At the r2SCAN+rVV10 level, a surface As atom (bonded to H and 3 Ga; 0.4 Å below the adsorbate-free surface's top heavy atom) beside the adsorbed product of the step H2S → SH* + H* (H2S dissociates at a bond to H) on GaAs(110) (clean surface) (surface coverage 0.74 nm⁻²) (remark: the product may have lower forms) shows a bond length d(As-H) of 1.51 Å, a min. As-Ga bond distance of 2.43 Å and a d_max(As–Ga) of 2.55 Å.